Calculated properties

We ran GGA-PBE on MgPb₄SSe₄ (I4mm) (biaxial ε∥ = +2.4%, (110) plane) and found that its atomic volume is 29.3 Å^3/atom. When an ultrathin sheet of InScSTe₂ (ε_biax = -1% in plane) is calculated with LAK, the elastic strain energy is 2.521 meV/atom and the mean in-plane stress (σxx + σyy)/2 (negative in compression) is -1.175 N/m. When MoIrCuAl₆ (I4mm) is calculated with PET-OMat-S (machine-learned potential), the stiffness matrix element C44 is 47.41 GPa. When germanium carbide (GeC) (P6₃/mmc) (at 0.5 gigapascals) is calculated with MACE-MPA-0+D3(BJ) (machine-learned potential), the lowest zone-centre optic mode frequency (negative when imaginary) is -79.48 cm^-1.